DFT results

Task: estimate the DFT (LDA) result for tetragonal Pt4NiAg(110) [P4/mmm, No. 123] (film thickness 3.9 Å).
Answer: DOS within ~0.2 eV of EF 1.607 states/eV per atom, degree of spin polarisation around EF -17.17 % and maximum site-projected spin moment 0.644 Bohr magnetons

Q: What does DFT-r2SCAN give for monoclinic InGa3N3As(010) [Cm, No. 8] (film thickness 8.7 Å)?
A: The nearest-neighbor distance averaged over all atoms is 2.011 Å, the slab thickness d between the centres of the outermost atoms is 8.483 Å and the minimum nearest-neighbour distance is 1.863 Å.

Q: What does DFT-r2SCAN give for rhombohedral Sc8Ge3BiTe4 [R-3m, No. 166]?
A: The lattice parameter a is 8.142 Å and the c lattice constant is 20.20 Å.

Task: estimate the DFT-r2SCAN result for I substituting for Te (site 5 of 5) in Be3Zn3SeTe5 [P3m1] (1 in 15).
Answer: substitution energy E_sub 1.71 eV

Task: estimate the DFT-r2SCAN result for zirconium on the tantalum site in tetragonal Ta2MoMn [P4/mmm, No. 123] (site fraction 1/16).
Answer: lattice parameter a 3.143 Å, c lattice constant 6.296 Å, average of the 14 shortest interatomic distances from the doping site 2.931 Å and change in average atomic volume 0.655 %

Q: What does optB88-vdW give for monoclinic TiNb4(100) [C2/m, No. 12] (film thickness 13.4 Å)?
A: The surface energy γ is 2.44 J/m^2.

Q: What does HSE12+SOC give for the (11-20) surface of Li4SrBi2 [R-3m] (11.9 Å film) (remark: doubtful: it includes the strain energy of another functional's geometry)?
A: The surface energy γ is 0.61 J/m^2.

Task: estimate the DFT (LDA) result for a neutral antimony antisite on the gallium site (site 6 of 7) in rhombohedral ordered Ga0.875Al0.125As0.125Sb0.875 [R3m, No. 160] (48-atom host supercell) (remark: doubtful).
Answer: total spin moment ms of the cell 0.000 Bohr magnetons